Relaxed structures from a DFT study of PH adsorbed on Al/Cu-terminated η2-CuAl(001) (axes b < c < a)

They can include metastable forms and reference structures, such as a clean host or a free molecule. Learned potentials proposed many of the starting structures, and made any amorphous part.

A slab (Al60Cu55HP), relaxed in rev-vdW-DF2 with the first 80 atoms held:
117
Lattice="11.861 0 0 -5.7262 10.3872 0 0 0 27.5" pbc="T T F"
Al 3.222 1.439 6
Cu 5.719 1.651 6.026
Al -0.295 3.516 6
Cu 2.202 3.728 6.026
Al 8.048 5.594 6
Cu -1.315 5.806 6.026
Al 4.531 7.671 6
Cu 7.028 7.883 6.026
Al 1.013 9.749 6
Cu 3.511 9.961 6.026
Al 8.217 1.863 6.053
Al 4.699 3.94 6.053
Al 1.182 6.018 6.053
Al -2.335 8.095 6.053
Al 6.008 10.173 6.053
Cu 1.074 1.818 7.314
Cu 9.417 3.895 7.314
Cu 5.9 5.973 7.314
Cu 2.382 8.05 7.314
Cu -1.135 10.128 7.314
Cu 10.333 1.429 7.399
Cu 6.815 3.507 7.399
Cu 3.298 5.584 7.399
Cu -0.219 7.662 7.399
Cu -3.737 9.739 7.399
Al 5.745 1.694 8.638
Al 2.228 3.772 8.638
Al -1.29 5.849 8.638
Al 7.054 7.926 8.638
Al 3.536 10.004 8.638
Al 2.954 0.985 8.86
Al -0.563 3.063 8.86
Al 7.78 5.14 8.86
Al 4.263 7.217 8.86
Al 0.745 9.295 8.86
Al 0.163 0.276 9.083
Al 8.507 2.353 9.083
Al 4.989 4.431 9.083
Al 1.472 6.508 9.083
Al -2.046 8.586 9.083
Cu 7.436 0.541 10.321
Cu 3.919 2.618 10.321
Cu 0.401 4.696 10.321
Cu -3.116 6.773 10.321
Cu 5.227 8.851 10.321
Cu 4.834 0.152 10.406
Cu 1.317 2.229 10.406
Cu -2.201 4.307 10.406
Cu 6.143 6.384 10.406
Cu 2.625 8.462 10.406
Al 9.552 0.107 11.668
Cu 0.189 0.319 11.694
Al 2.686 0.531 11.72
Al 6.035 2.185 11.668
Cu 8.532 2.397 11.694
Al -0.832 2.608 11.72
Al 2.517 4.262 11.668
Cu 5.015 4.474 11.694
Al 7.512 4.686 11.72
Al -1 6.34 11.668
Cu 1.497 6.551 11.694
Al 3.995 6.763 11.72
Al -4.518 8.417 11.668
Cu -2.02 8.629 11.694
Al 0.477 8.841 11.72
Cu 7.404 0.486 12.982
Cu 3.886 2.564 12.982
Cu 0.369 4.641 12.982
Cu -3.148 6.718 12.982
Cu 5.195 8.796 12.982
Cu 4.802 0.097 13.067
Cu 1.284 2.175 13.067
Cu -2.233 4.252 13.067
Cu 6.111 6.33 13.067
Cu 2.593 8.407 13.067
Al 0.214 0.362 14.305
Al 8.557 2.44 14.305
Al 5.04 4.517 14.305
Al 1.523 6.595 14.305
Al -1.995 8.672 14.305
Al 5.789 1.77 14.525
Al 2.259 3.825 14.544
Al -1.245 5.924 14.525
Al 7.129 7.934 14.539
Al 3.506 10.074 14.539
Al 2.987 1.031 14.75
Al -0.539 3.113 14.75
Al 4.264 7.219 14.729
Al 7.841 5.163 14.762
Al 0.736 9.36 14.762
Cu 5.423 9.182 15.816
Cu 10.268 1.268 16.025
Cu -3.847 9.604 16.024
Cu 6.722 3.368 16.081
Cu 3.205 5.426 16.095
Cu -0.295 7.513 16.081
Cu 7.701 0.988 16.231
Cu 4.152 3.036 16.194
Cu 0.655 5.102 16.194
Cu -2.853 7.221 16.231
Al 8.926 3.046 17.13
Al 5.421 5.164 17.132
Al 1.906 7.241 17.132
Al -1.642 9.287 17.129
Cu 4.363 7.386 17.242
Cu 2.973 1.091 17.267
Al 5.482 1.283 17.296
Cu -0.48 3.13 17.267
Al 1.947 3.297 17.295
Cu 7.862 5.31 17.278
Al -1.522 5.42 17.296
Cu 0.855 9.449 17.277
Al 0.423 0.716 17.442
Al 6.847 7.614 17.408
Al 3.364 9.672 17.409
P 5.427 9.186 18.72
H 5.308 8.984 20.144

A slab (Al60Cu55HP), relaxed in rev-vdW-DF2 with the first 80 atoms held:
117
Lattice="11.861 0 0 -5.7262 10.3872 0 0 0 27.5" pbc="T T F"
Al 3.222 1.439 6
Cu 5.719 1.651 6.026
Al -0.295 3.516 6
Cu 2.202 3.728 6.026
Al 8.048 5.594 6
Cu -1.315 5.806 6.026
Al 4.531 7.671 6
Cu 7.028 7.883 6.026
Al 1.013 9.749 6
Cu 3.511 9.961 6.026
Al 8.217 1.863 6.053
Al 4.699 3.94 6.053
Al 1.182 6.018 6.053
Al -2.335 8.095 6.053
Al 6.008 10.173 6.053
Cu 1.074 1.818 7.314
Cu 9.417 3.895 7.314
Cu 5.9 5.973 7.314
Cu 2.382 8.05 7.314
Cu -1.135 10.128 7.314
Cu 10.333 1.429 7.399
Cu 6.815 3.507 7.399
Cu 3.298 5.584 7.399
Cu -0.219 7.662 7.399
Cu -3.737 9.739 7.399
Al 5.745 1.694 8.638
Al 2.228 3.772 8.638
Al -1.29 5.849 8.638
Al 7.054 7.926 8.638
Al 3.536 10.004 8.638
Al 2.954 0.985 8.86
Al -0.563 3.063 8.86
Al 7.78 5.14 8.86
Al 4.263 7.217 8.86
Al 0.745 9.295 8.86
Al 0.163 0.276 9.083
Al 8.507 2.353 9.083
Al 4.989 4.431 9.083
Al 1.472 6.508 9.083
Al -2.046 8.586 9.083
Cu 7.436 0.541 10.321
Cu 3.919 2.618 10.321
Cu 0.401 4.696 10.321
Cu -3.116 6.773 10.321
Cu 5.227 8.851 10.321
Cu 4.834 0.152 10.406
Cu 1.317 2.229 10.406
Cu -2.201 4.307 10.406
Cu 6.143 6.384 10.406
Cu 2.625 8.462 10.406
Al 9.552 0.107 11.668
Cu 0.189 0.319 11.694
Al 2.686 0.531 11.72
Al 6.035 2.185 11.668
Cu 8.532 2.397 11.694
Al -0.832 2.608 11.72
Al 2.517 4.262 11.668
Cu 5.015 4.474 11.694
Al 7.512 4.686 11.72
Al -1 6.34 11.668
Cu 1.497 6.551 11.694
Al 3.995 6.763 11.72
Al -4.518 8.417 11.668
Cu -2.02 8.629 11.694
Al 0.477 8.841 11.72
Cu 7.404 0.486 12.982
Cu 3.886 2.564 12.982
Cu 0.369 4.641 12.982
Cu -3.148 6.718 12.982
Cu 5.195 8.796 12.982
Cu 4.802 0.097 13.067
Cu 1.284 2.175 13.067
Cu -2.233 4.252 13.067
Cu 6.111 6.33 13.067
Cu 2.593 8.407 13.067
Al 0.214 0.362 14.305
Al 8.557 2.44 14.305
Al 5.04 4.517 14.305
Al 1.523 6.595 14.305
Al -1.995 8.672 14.305
Al 5.768 1.767 14.518
Al 2.29 3.829 14.524
Al -1.258 5.904 14.534
Al 7.074 8.009 14.524
Al 3.589 10.06 14.518
Al 2.977 1.032 14.753
Al -0.546 3.132 14.809
Al 7.832 5.189 14.809
Al 4.293 7.26 14.752
Al 0.781 9.356 14.751
Cu 10.249 1.287 16.039
Cu 6.73 3.365 16.04
Cu -0.279 7.561 16.041
Cu 7.648 0.9 16.108
Cu 0.668 5.112 16.119
Cu 3.227 5.44 16.084
Cu -2.881 7.208 16.119
Cu -3.829 9.607 16.084
Cu 4.174 3.059 16.203
Cu 5.489 9.287 16.203
Al 0.55 1.013 17.147
Al 5.447 5.126 17.147
Al 1.897 7.203 17.146
Al -1.643 9.294 17.146
Cu 3.021 1.152 17.261
Al 5.514 1.309 17.313
Al 8.735 2.741 17.271
Al 1.969 3.405 17.325
Al -1.331 5.779 17.348
Cu 4.376 7.357 17.261
Al 6.856 7.523 17.325
Cu 0.827 9.435 17.285
Al 3.31 9.616 17.314
Cu -0.559 3.26 17.353
Cu 7.95 5.24 17.354
P -2.244 4.236 18.829
H -2.203 4.311 20.259

A slab (Al60Cu55HP), relaxed in rev-vdW-DF2 with the first 80 atoms held:
117
Lattice="11.861 0 0 -5.7262 10.3872 0 0 0 27.5" pbc="T T F"
Al 3.222 1.439 6
Cu 5.719 1.651 6.026
Al -0.295 3.516 6
Cu 2.202 3.728 6.026
Al 8.048 5.594 6
Cu -1.315 5.806 6.026
Al 4.531 7.671 6
Cu 7.028 7.883 6.026
Al 1.013 9.749 6
Cu 3.511 9.961 6.026
Al 8.217 1.863 6.053
Al 4.699 3.94 6.053
Al 1.182 6.018 6.053
Al -2.335 8.095 6.053
Al 6.008 10.173 6.053
Cu 1.074 1.818 7.314
Cu 9.417 3.895 7.314
Cu 5.9 5.973 7.314
Cu 2.382 8.05 7.314
Cu -1.135 10.128 7.314
Cu 10.333 1.429 7.399
Cu 6.815 3.507 7.399
Cu 3.298 5.584 7.399
Cu -0.219 7.662 7.399
Cu -3.737 9.739 7.399
Al 5.745 1.694 8.638
Al 2.228 3.772 8.638
Al -1.29 5.849 8.638
Al 7.054 7.926 8.638
Al 3.536 10.004 8.638
Al 2.954 0.985 8.86
Al -0.563 3.063 8.86
Al 7.78 5.14 8.86
Al 4.263 7.217 8.86
Al 0.745 9.295 8.86
Al 0.163 0.276 9.083
Al 8.507 2.353 9.083
Al 4.989 4.431 9.083
Al 1.472 6.508 9.083
Al -2.046 8.586 9.083
Cu 7.436 0.541 10.321
Cu 3.919 2.618 10.321
Cu 0.401 4.696 10.321
Cu -3.116 6.773 10.321
Cu 5.227 8.851 10.321
Cu 4.834 0.152 10.406
Cu 1.317 2.229 10.406
Cu -2.201 4.307 10.406
Cu 6.143 6.384 10.406
Cu 2.625 8.462 10.406
Al 9.552 0.107 11.668
Cu 0.189 0.319 11.694
Al 2.686 0.531 11.72
Al 6.035 2.185 11.668
Cu 8.532 2.397 11.694
Al -0.832 2.608 11.72
Al 2.517 4.262 11.668
Cu 5.015 4.474 11.694
Al 7.512 4.686 11.72
Al -1 6.34 11.668
Cu 1.497 6.551 11.694
Al 3.995 6.763 11.72
Al -4.518 8.417 11.668
Cu -2.02 8.629 11.694
Al 0.477 8.841 11.72
Cu 7.404 0.486 12.982
Cu 3.886 2.564 12.982
Cu 0.369 4.641 12.982
Cu -3.148 6.718 12.982
Cu 5.195 8.796 12.982
Cu 4.802 0.097 13.067
Cu 1.284 2.175 13.067
Cu -2.233 4.252 13.067
Cu 6.111 6.33 13.067
Cu 2.593 8.407 13.067
Al 0.214 0.362 14.305
Al 8.557 2.44 14.305
Al 5.04 4.517 14.305
Al 1.523 6.595 14.305
Al -1.995 8.672 14.305
Al 2.258 3.844 14.522
Al -1.251 5.913 14.534
Al 3.593 10.058 14.525
Al 5.75 1.738 14.575
Al 7.086 7.983 14.552
Al 2.94 1.042 14.733
Al -0.536 3.112 14.745
Al 0.788 9.304 14.72
Al 7.825 5.174 14.76
Al 4.293 7.268 14.76
Cu 7.664 0.918 16.018
Cu 10.226 1.311 16.08
Cu 4.157 3.053 16.121
Cu 6.746 3.354 16.124
Cu 3.187 5.462 16.073
Cu -0.314 7.534 16.073
Cu -3.823 9.617 16.075
Cu 0.651 5.143 16.175
Cu -2.851 7.246 16.184
Cu 5.475 9.311 16.193
Al 5.401 5.227 17.035
Al 0.576 1.008 17.123
Al 1.883 7.256 17.119
Cu 3.041 1.162 17.249
Cu 7.874 5.345 17.227
Al -1.626 9.325 17.15
Cu 0.822 9.474 17.227
Al 8.968 3.021 17.315
Cu -0.453 3.227 17.258
Al 2.018 3.405 17.317
Al -1.534 5.447 17.29
Cu 4.328 7.419 17.27
Al 6.822 7.579 17.338
Al 3.28 9.682 17.326
Al 5.504 1.344 17.448
P 7.023 2.722 18.664
H 6.498 3.916 19.282

A slab (Al60Cu55HP), relaxed in rev-vdW-DF2 with the first 80 atoms held:
117
Lattice="11.861 0 0 -5.7262 10.3872 0 0 0 27.5" pbc="T T F"
Al 3.222 1.439 6
Cu 5.719 1.651 6.026
Al -0.295 3.516 6
Cu 2.202 3.728 6.026
Al 8.048 5.594 6
Cu -1.315 5.806 6.026
Al 4.531 7.671 6
Cu 7.028 7.883 6.026
Al 1.013 9.749 6
Cu 3.511 9.961 6.026
Al 8.217 1.863 6.053
Al 4.699 3.94 6.053
Al 1.182 6.018 6.053
Al -2.335 8.095 6.053
Al 6.008 10.173 6.053
Cu 1.074 1.818 7.314
Cu 9.417 3.895 7.314
Cu 5.9 5.973 7.314
Cu 2.382 8.05 7.314
Cu -1.135 10.128 7.314
Cu 10.333 1.429 7.399
Cu 6.815 3.507 7.399
Cu 3.298 5.584 7.399
Cu -0.219 7.662 7.399
Cu -3.737 9.739 7.399
Al 5.745 1.694 8.638
Al 2.228 3.772 8.638
Al -1.29 5.849 8.638
Al 7.054 7.926 8.638
Al 3.536 10.004 8.638
Al 2.954 0.985 8.86
Al -0.563 3.063 8.86
Al 7.78 5.14 8.86
Al 4.263 7.217 8.86
Al 0.745 9.295 8.86
Al 0.163 0.276 9.083
Al 8.507 2.353 9.083
Al 4.989 4.431 9.083
Al 1.472 6.508 9.083
Al -2.046 8.586 9.083
Cu 7.436 0.541 10.321
Cu 3.919 2.618 10.321
Cu 0.401 4.696 10.321
Cu -3.116 6.773 10.321
Cu 5.227 8.851 10.321
Cu 4.834 0.152 10.406
Cu 1.317 2.229 10.406
Cu -2.201 4.307 10.406
Cu 6.143 6.384 10.406
Cu 2.625 8.462 10.406
Al 9.552 0.107 11.668
Cu 0.189 0.319 11.694
Al 2.686 0.531 11.72
Al 6.035 2.185 11.668
Cu 8.532 2.397 11.694
Al -0.832 2.608 11.72
Al 2.517 4.262 11.668
Cu 5.015 4.474 11.694
Al 7.512 4.686 11.72
Al -1 6.34 11.668
Cu 1.497 6.551 11.694
Al 3.995 6.763 11.72
Al -4.518 8.417 11.668
Cu -2.02 8.629 11.694
Al 0.477 8.841 11.72
Cu 7.404 0.486 12.982
Cu 3.886 2.564 12.982
Cu 0.369 4.641 12.982
Cu -3.148 6.718 12.982
Cu 5.195 8.796 12.982
Cu 4.802 0.097 13.067
Cu 1.284 2.175 13.067
Cu -2.233 4.252 13.067
Cu 6.111 6.33 13.067
Cu 2.593 8.407 13.067
Al 0.214 0.362 14.305
Al 8.557 2.44 14.305
Al 5.04 4.517 14.305
Al 1.523 6.595 14.305
Al -1.995 8.672 14.305
Al 5.784 1.762 14.531
Al 2.282 3.84 14.514
Al -1.26 5.905 14.546
Al 7.086 7.988 14.535
Al 3.58 10.075 14.521
Al 7.803 5.168 14.715
Al 2.981 1.04 14.756
Al -0.538 3.122 14.786
Al 4.29 7.266 14.751
Al 0.782 9.35 14.769
Cu 10.235 1.303 16.057
Cu 6.736 3.372 16.07
Cu 0.654 5.13 16.145
Cu 3.208 5.454 16.065
Cu -0.301 7.537 16.083
Cu -3.826 9.608 16.066
Cu 7.674 0.961 16.174
Cu 4.177 3.058 16.177
Cu -2.87 7.222 16.166
Cu 5.471 9.294 16.172
Al 0.564 0.98 17.132
Al 5.394 5.144 17.132
Al 1.884 7.214 17.147
Al -1.64 9.309 17.141
Cu 7.84 5.318 17.174
Cu 3.027 1.152 17.262
Al 5.507 1.316 17.321
Al 8.809 2.918 17.286
Cu -0.467 3.213 17.306
Al 2.009 3.41 17.307
Cu 4.348 7.377 17.262
Al 6.82 7.564 17.323
Cu 0.827 9.451 17.284
Al 3.305 9.629 17.313
Al -1.445 5.642 17.367
P -2.021 4.101 19.095
H -0.728 3.334 19.168

A slab (Al60Cu55HP), relaxed in rev-vdW-DF2 with the first 80 atoms held:
117
Lattice="11.861 0 0 -5.7262 10.3872 0 0 0 27.5" pbc="T T F"
Al 3.222 1.439 6
Cu 5.719 1.651 6.026
Al -0.295 3.516 6
Cu 2.202 3.728 6.026
Al 8.048 5.594 6
Cu -1.315 5.806 6.026
Al 4.531 7.671 6
Cu 7.028 7.883 6.026
Al 1.013 9.749 6
Cu 3.511 9.961 6.026
Al 8.217 1.863 6.053
Al 4.699 3.94 6.053
Al 1.182 6.018 6.053
Al -2.335 8.095 6.053
Al 6.008 10.173 6.053
Cu 1.074 1.818 7.314
Cu 9.417 3.895 7.314
Cu 5.9 5.973 7.314
Cu 2.382 8.05 7.314
Cu -1.135 10.128 7.314
Cu 10.333 1.429 7.399
Cu 6.815 3.507 7.399
Cu 3.298 5.584 7.399
Cu -0.219 7.662 7.399
Cu -3.737 9.739 7.399
Al 5.745 1.694 8.638
Al 2.228 3.772 8.638
Al -1.29 5.849 8.638
Al 7.054 7.926 8.638
Al 3.536 10.004 8.638
Al 2.954 0.985 8.86
Al -0.563 3.063 8.86
Al 7.78 5.14 8.86
Al 4.263 7.217 8.86
Al 0.745 9.295 8.86
Al 0.163 0.276 9.083
Al 8.507 2.353 9.083
Al 4.989 4.431 9.083
Al 1.472 6.508 9.083
Al -2.046 8.586 9.083
Cu 7.436 0.541 10.321
Cu 3.919 2.618 10.321
Cu 0.401 4.696 10.321
Cu -3.116 6.773 10.321
Cu 5.227 8.851 10.321
Cu 4.834 0.152 10.406
Cu 1.317 2.229 10.406
Cu -2.201 4.307 10.406
Cu 6.143 6.384 10.406
Cu 2.625 8.462 10.406
Al 9.552 0.107 11.668
Cu 0.189 0.319 11.694
Al 2.686 0.531 11.72
Al 6.035 2.185 11.668
Cu 8.532 2.397 11.694
Al -0.832 2.608 11.72
Al 2.517 4.262 11.668
Cu 5.015 4.474 11.694
Al 7.512 4.686 11.72
Al -1 6.34 11.668
Cu 1.497 6.551 11.694
Al 3.995 6.763 11.72
Al -4.518 8.417 11.668
Cu -2.02 8.629 11.694
Al 0.477 8.841 11.72
Cu 7.404 0.486 12.982
Cu 3.886 2.564 12.982
Cu 0.369 4.641 12.982
Cu -3.148 6.718 12.982
Cu 5.195 8.796 12.982
Cu 4.802 0.097 13.067
Cu 1.284 2.175 13.067
Cu -2.233 4.252 13.067
Cu 6.111 6.33 13.067
Cu 2.593 8.407 13.067
Al 0.214 0.362 14.305
Al 8.557 2.44 14.305
Al 5.04 4.517 14.305
Al 1.523 6.595 14.305
Al -1.995 8.672 14.305
Al 5.775 1.765 14.525
Al 2.268 3.838 14.54
Al -1.253 5.925 14.539
Al 7.107 7.976 14.522
Al 3.527 10.018 14.586
Al 2.982 1.041 14.75
Al 4.308 7.225 14.735
Al 0.73 9.351 14.743
Al -0.52 3.143 14.802
Al 7.822 5.188 14.754
Cu 10.273 1.282 16.03
Cu 5.467 9.236 16.037
Cu 7.685 0.991 16.134
Cu 6.688 3.397 16.059
Cu 3.188 5.464 16.091
Cu -0.289 7.528 16.089
Cu -3.812 9.595 16.067
Cu 4.162 3.074 16.191
Cu 0.636 5.12 16.216
Cu -2.856 7.231 16.192
Al 8.87 3.151 17.067
Al 5.392 5.193 17.121
Al -1.6 9.321 17.125
Al 0.632 0.944 17.167
Al 1.902 7.26 17.158
Cu 3.066 1.143 17.266
Al 5.54 1.333 17.319
Al 1.971 3.357 17.314
Cu 7.835 5.35 17.259
Al -1.539 5.481 17.333
Cu 4.34 7.429 17.259
Al 6.808 7.604 17.328
Cu 0.883 9.485 17.257
Cu -0.524 3.191 17.378
Al 3.392 9.743 17.497
P 10.353 1.24 18.563
H -0.236 0.516 18.92
